At the rev-vdW-DF2 level, GeSc2STe3 [R3m, rhombohedral] ((0001)-plane biaxial strain: +0.5%) shows a density of states within about 0.2 eV of the Fermi level of 0.268 states/eV per atom.
At the r²SCAN+D3(BJ)-ATM level, ScHfN [P-6m2, hexagonal] shows a density of states within about 0.2 eV of the Fermi level of 0.339 states/eV per atom.
At the DFT (PBEsol) level, Sr3MgO [Pm-3m] shows a density of states within about 0.2 eV of the Fermi level of 0.780 states/eV per atom, a Drude plasma energy (mean over directions) of 2.891 eV and a resistivity times mean free path, ρλ (mean over directions) of 23.66 10⁻¹⁶ Ω m².
At the rSCAN level, CaCu5 [F-43m, cubic] (lattice parameters set to LaCu5 values) shows a density of states within about 0.2 eV of the Fermi level of 0.462 states/eV per atom.
According to OFR2, Ta2GaC [R3m, rhombohedral] has a density of states within about 0.2 eV of the Fermi level of 0.342 states/eV per atom and a mean Fermi velocity of 5.507 10⁵ m/s.
At the DFT (r2SCAN) level, Ca2NiAuIn4 [Amm2, orthorhombic] shows a density of states within about 0.2 eV of the Fermi level of 0.367 states/eV per atom.
According to WC, HfTi2IrAu2Al3 [Amm2, orthorhombic] has a density of states within about 0.2 eV of the Fermi level of 0.669 states/eV per atom.
According to HISS, HfAlC2 [P4/mmm, tetragonal] (uniaxial [001] strain of +2.4%, laterally clamped) has a density of states within about 0.2 eV of the Fermi level of 0.500 states/eV per atom, a mean Fermi velocity of 4.862 10⁵ m/s, an energy relative to the unstrained cell of 7.687 meV/atom and a uniaxial stress, positive in tension of 8.187 GPa.
At the rVV10 level, PtTe5 [Cmmm, orthorhombic] (at 1.5 gigapascals) shows a density of states within about 0.2 eV of the Fermi level of 0.358 states/eV per atom.
At the MS-PBEl level, Ga4PAsSb2 [R3m, rhombohedral] (at 6 gigapascals) shows a density of states within about 0.2 eV of the Fermi level of 0.019 states/eV per atom.
According to DFT (PBEsol), B2 PdCu [Pm-3m, cubic] ((111)-plane biaxial strain: -0.5%) has a density of states within about 0.2 eV of the Fermi level of 0.984 states/eV per atom, a mean Fermi velocity of 3.121 10⁵ m/s, an energy relative to the unstrained cell of 0.736 meV/atom and a mean in-plane stress, positive in tension of -1.833 GPa.
According to r²SCAN-L, rock-salt titanium mononitride [Fm-3m, cubic] (under biaxial strain of +2.4% in the (111) plane, other dimensions fixed) has a density of states within about 0.2 eV of the Fermi level of 0.469 states/eV per atom, a mean Fermi velocity of 6.386 10⁵ m/s, an energy relative to the unstrained cell of 21.60 meV/atom and a mean in-plane stress, positive in tension of 14.88 GPa.
At the hybrid DFT (HSE06) level, Ti4Zn [I4/mmm, tetragonal] ((100)-plane biaxial strain: -2.4%) shows a density of states within about 0.2 eV of the Fermi level of 0.748 states/eV per atom, an energy relative to the unstrained cell of 15.77 meV/atom and a mean in-plane stress, positive in tension of -6.570 GPa.
According to DFT (LDA), PbGe [Pmm2] (on the lattice of SnGe) has a density of states within about 0.2 eV of the Fermi level of 0.194 states/eV per atom.
According to hybrid DFT (HSE06), beta-tungsten monoboride [Cmcm, orthorhombic] (-2.4% axial strain in the [010] direction) has a density of states within about 0.2 eV of the Fermi level of 0.305 states/eV per atom, a mean Fermi velocity of 7.913 10⁵ m/s, an energy relative to the unstrained cell of 8.605 meV/atom and a uniaxial stress, positive in tension of -11.81 GPa.
According to WC, WCo4Al3 [I4/mmm, tetragonal] has a density of states within about 0.2 eV of the Fermi level of 0.530 states/eV per atom, a spin polarisation near the Fermi level of 15.04 % and a largest spin moment on one atom of 0.685 μB.
According to vdW-DF2, Sr2Ag3In [Cm, monoclinic] (at 1 gigapascals) has a density of states within about 0.2 eV of the Fermi level of 0.627 states/eV per atom.
According to DFT (PBEsol), WTa3 [Cmmm] has a density of states within about 0.2 eV of the Fermi level of 1.035 states/eV per atom, a mean Fermi velocity of 5.076 10⁵ m/s, a Drude plasma energy (mean over directions) of 7.699 eV and a resistivity times mean free path, ρλ (mean over directions) of 5.496 10⁻¹⁶ Ω m².
At the hybrid DFT (HSE06) level, Nb3C [Immm, orthorhombic] shows a density of states within about 0.2 eV of the Fermi level of 0.447 states/eV per atom and a mean Fermi velocity of 4.634 10⁵ m/s.
At the r²SCAN+SOC level, ZrO [P-62m] (on the lattice of TiO) shows a density of states within about 0.2 eV of the Fermi level of 0.041 states/eV per atom.
According to LDA (VWN), HfZrSe2Te2 [P2/m, monoclinic] has a density of states within about 0.2 eV of the Fermi level of 0.192 states/eV per atom.
At the WC level, LiNbCu4 [F-43m, cubic] shows a density of states within about 0.2 eV of the Fermi level of 0.688 states/eV per atom.
According to DFT (r2SCAN), SrSnP [P4/nmm, tetragonal] has a density of states within about 0.2 eV of the Fermi level of 0.263 states/eV per atom.
According to DFT (r2SCAN), Heusler NbRu2Al (+1.6% axial strain in the [001] direction) has a density of states within about 0.2 eV of the Fermi level of 0.044 states/eV per atom, an energy relative to the unstrained cell of 4.063 meV/atom and a uniaxial stress, positive in tension of 5.531 GPa.
According to hybrid DFT (HSE06), NiAg2Si [I4/mmm] has a density of states within about 0.2 eV of the Fermi level of 0.311 states/eV per atom, a mean Fermi velocity of 9.342 10⁵ m/s, an elastic constant C11 of 145.5 GPa, an elastic constant C12 of 164.9 GPa, an elastic constant C13 of 95.27 GPa and an elastic constant C33 of 149.6 GPa.
At the WC level, Zr2Ti3VO2 [Imm2, orthorhombic] (-3.6% axial strain in the [010] direction) shows a density of states within about 0.2 eV of the Fermi level of 0.644 states/eV per atom.
According to DFT (LDA), TiNi3 [Pm-3m, cubic] (lattice parameters set to TiRh3 values) has a density of states within about 0.2 eV of the Fermi level of 0.989 states/eV per atom, a mean Fermi velocity of 1.206 10⁵ m/s and a largest spin moment on one atom of 0.000 μB.
According to hybrid DFT (HSE06), NbTi2CN2 [Amm2, orthorhombic] has a density of states within about 0.2 eV of the Fermi level of 0.398 states/eV per atom.
According to HISS+SOC, HfPdCu [I4mm, tetragonal] has a density of states within about 0.2 eV of the Fermi level of 0.276 states/eV per atom and a mean Fermi velocity of 6.652 10⁵ m/s.
At the hybrid DFT (HSE06) level, ScMo5 [P4/mmm, tetragonal] shows a density of states within about 0.2 eV of the Fermi level of 0.629 states/eV per atom.
According to vdW-DF3-opt1, Cu2ZrP2 [P-3m1, trigonal] (+1.5% axial strain in the [0001] direction) has a density of states within about 0.2 eV of the Fermi level of 0.158 states/eV per atom.
According to BLYP, RhPtZnIn [Pmmm, orthorhombic] has a density of states within about 0.2 eV of the Fermi level of 0.281 states/eV per atom and a mean Fermi velocity of 5.894 10⁵ m/s.